Calculated properties

Si: silicon with 1 As, 2 N and 1 H added, in charge state +1, structure 30e749 / PBEsol / E − E_initial -0.24 eV